First-principles data

Al6In2Sb5As3 in P3m1, (0001) plane strained biaxially by -1.5%
functional: DFT (r2SCAN)
volume per atom: 27.7 Å³/atom

ZnCdCs4Ge2 in C2/m
functional: MACE-MPA-0 (machine-learned potential)
remark: without LO-TO splitting
highest optical phonon frequency at Γ: 211 cm-1

Sn2AuCo9 in P-3m1
functional: DFT (r2SCAN)
magnetic moment: 1.22 Bohr magnetons per atom

MnSrCl4 in P2/m
functional: hybrid DFT (HSE06)
maximum site-projected spin moment: 4.589 Bohr magnetons

Rh2SrBaO6 in P3m1, (0001) plane strained biaxially by +3.6%
functional: PET-OMat-S (machine-learned potential)
volume per atom: 15.6 Å³/atom

La6SbBi5 in C2/m, uniaxially strained by -1.5% along [100]
functional: vdW-DF
average DOS within approximately ±0.4 eV of the Fermi level: 0.194 states/eV per atom

Mg6Rh4ZnCdSi4 in Cm
functional: DFT (LDA)
average DOS within approximately ±0.4 eV of the Fermi level: 0.248 states/eV per atom

Au3Mo in R-3m
functional: MACE-MPA-0 (machine-learned potential)
arithmetic mean of the Voigt and Reuss shear moduli: 23.33 GPa
VRH-averaged elastic modulus E: 66.53 GPa
C11: 197.9 GPa
C12: 160.6 GPa
C13: 109.4 GPa
C33: 199.9 GPa

Mn3Ta5 in P4/mmm
functional: vdW-DF3-opt1
average DOS within approximately ±0.2 eV of the Fermi level: 0.383 states/eV per atom

Fe3Ta4 in P6/mmm
functional: hybrid DFT (HSE06)
remark: doubtful: it includes the strain energy of another functional's geometry
formation energy per atom: 0.03 eV atom⁻¹

InScSeTe2 in R-3m
functional: HSE06+D3(BJ)
remark: doubtful: it includes the strain energy of another functional's geometry
formation energy per atom: -0.96 eV atom⁻¹

C13H11Br2N2Sb in Cm, (001) plane strained biaxially by +0.8%
functional: GW (G₀W₀@r2SCAN)
calculated electronic band gap: 4.25 eV

WN2 (tungsten dinitride) in R-3m
functional: DFT (LDA)
calculated electronic band gap: 0.00 eV

WRe4Ta2 in C2/m
functional: vdW-DF2
formation energy per atom: -0.11 eV atom⁻¹

Co2KF5 in Imma
functional: PBE+U
maximum site-projected spin moment: 2.790 Bohr magnetons

K2Ti4O9 (potassium tetratitanate) in C2/m
functional: hybrid DFT (HSE06)
volume per atom: 13.4 Å³/atom

AlCrLa2O6 in P4/mmm
functional: CHGNet 0.3.0 (machine-learned potential)
remark: not the ground state
compression modulus: 171 GPa

HgPbCs2Cl6 in I4/mmm
functional: hybrid DFT (HSE06)
volume per atom: 33.5 Å³/atom

BiSrPO6 in P312
functional: revTPSS
remark: doubtful: it includes the strain energy of another functional's geometry
formation energy per atom: -1.80 eV atom⁻¹

ZrSnS2Se2 in Cm, -1.5% biaxial strain in the (010) plane
functional: DFT (r2SCAN)
longest Sn–X distance (X = first-shell neighbor): 2.712 Å
strain perpendicular to the (010) plane: 0.927 %

WZrSe2Te2 in P-3m1
functional: r2SCAN+rVV10
formation energy per atom: -0.55 eV atom⁻¹

Al5CuAgRh in P3m1
functional: DFT (LDA)
average DOS within approximately ±0.2 eV of the Fermi level: 0.340 states/eV per atom

Pd2CoSn in F-43m
functional: rev-vdW-DF2
magnetic moment: 0.30 Bohr magnetons per atom

AgNi5P in P4/mmm
functional: DFT-PBEsol
formation energy per atom: -0.15 eV atom⁻¹

CrNb2CN2 in P-3m1
functional: DFT (r2SCAN)
mass density: 7.388 g/cm^3
average nearest-neighbor distance: 2.142 Å
lattice parameter along the a axis: 3.103 Å
lattice parameter c: 7.491 Å
⟨d⟩ from the Cr site to its 6 NNs: 2.123 Å

GeCSi6 in Cmm2
functional: DFT (r2SCAN)
lattice parameter along the a axis: 3.683 Å
b lattice parameter: 9.042 Å
lattice parameter c: 9.012 Å
mass density: 2.801 g/cm^3
average nearest-neighbor distance: 2.139 Å

PbNi5Ge in P4/mmm
functional: hybrid DFT (HSE06)
average DOS within approximately ±0.2 eV of the Fermi level: 0.147 states/eV per atom
arithmetic mean of the Voigt and Reuss shear moduli: 67.23 GPa
VRH-averaged elastic modulus E: 177.5 GPa
C11: 236.2 GPa
C12: 131.9 GPa
C13: 126.5 GPa

Zr5Au3 in P4/mmm
functional: hybrid DFT (HSE06)
volume per atom: 20.7 Å³/atom

TaAlPb2O6 in Fm-3m
functional: hybrid DFT (HSE06)
volume per atom: 12.0 Å³/atom

Pb2SeS3 in Pma2
functional: DFT (r2SCAN)
remark: doubtful: the gap is so narrow that the bands may be inverted
directionally averaged hole effective mass (harmonic mean): 0.203 m0

MnSmGe in P4/nmm, cell parameters taken from SmMnSi
functional: DFT-PBEsol
average DOS within approximately ±0.2 eV of the Fermi level: 3.244 states/eV per atom
degree of spin polarisation around EF: 67.47 %
maximum site-projected spin moment: 5.472 Bohr magnetons

MnF3 (manganese trifluoride) in Pm-3m, AFM stacking of FM (110) layers
functional: DFT-PBEsol
average DOS within approximately ±0.4 eV of the Fermi level: 0.365 states/eV per atom
maximum site-projected spin moment: 3.487 Bohr magnetons
E − EFM (FM-initialized reference): 220.4 meV per Mn atom
observed: MnF3 (monoclinic, C2/c): ordered moment = 4 μB (for Mn, neutron diffraction)